Simulation summary

[r²SCAN] aluminum containing dissolved vanadium at 500 kelvin: volume added per dissolved atom = -3.06 Å³